Simulation summary

Calculations on a mercury-for-cadmium substitution (HgCd) (site 4 of 4) in triclinic Cd$_2$ZnS$_2$Se (#1) (substituted fraction x = 1/8) with AM05 yield a calculated largest eigenvalue gap in the neighborhood of the Fermi level of 0.610 eV and a calculated ε(lowest unoccupied) − ε(highest occupied) of 0.610 eV.
Calculations on As substituting for P in PNO (P32) (1 in 18) with HSE06 yield a calculated largest eigenvalue gap in the neighborhood of the Fermi level of 6.059 eV and a calculated ε(lowest unoccupied) − ε(highest occupied) of 6.059 eV.